Formula & Space group & System & Method & Remark & Result \\
\hline
triclinic Ba6Ni2SiO7 & P1 & close pair & PET-OMat-S (machine-learned potential) & - & interaction energy of the pair (negative for attraction) -3.141 eV \\
rhombohedral Ti2AgAl3 & R-3m & neutral missing Ag atom (VAg), 24-atom cell & HSE06 & doubtful & net spin moment of the cell 8.749 μB; largest spin moment on one atom 1.208 μB \\
orthorhombic In2AlNP2(010) surface & Imm2 & 9.8 Å film & HSE06 & - & electron affinity 4.14 eV \\
Cs4PtO4 & C2/m & (010) surface, 6.6 Å film & r2SCAN & - & surface energy 0.38 J/m2 \\
tetragonal Rb2GeCl4Br2 & I4/mmm & Te replacing Cl (TeCl), 1 in 16 & vdW-DF2 & - & net spin moment of the cell 1.001 μB; largest spin moment on one atom 0.388 μB \\
tetragonal Mg4HfAg5(101) surface & P4/mmm & 12.5 Å film & r2SCAN & - & calculated band gap 0.00 eV \\
tetragonal TiNbGe & I4/mmm & - & r2SCAN & - & density of states within about 0.4 eV of the Fermi level 0.574 states/eV per atom \\
cubic Ag7Sn & Fm-3m & Ge replacing Sn (GeSn), 1 in 4 & rev-vdW-DF2 & doubtful & density of states within about 0.4 eV of the Fermi level 0.298 states/eV per atom \\
tetragonal LuPO4 & I4_1/a & Ba replacing Lu (BaLu), 1 in 4 & LDA & - & net spin moment of the cell 1 μB; largest spin moment on one atom 0.228 μB \\
Au8Ag3Al2 & Cmmm & - & LDA & - & density of states within about 0.4 eV of the Fermi level 0.310 states/eV per atom \\
hexagonal CaNi2Zn3 & P6/mmm & - & r2SCAN & doubtful & density of states within about 0.4 eV of the Fermi level 0.436 states/eV per atom \\
triclinic CuPbAsO4 & P-1 & neutral O interstitial (O_{i}), 28-atom cell & HSE12 & doubtful: a hybrid seldom loses a moment, so this one has probably kept a false state from its start & calculated widest gap near the Fermi level 2.849 eV; calculated gap between filled and empty levels 2.849 eV; net spin moment of the cell 0.000 μB; largest spin moment on one atom 0.720 μB \\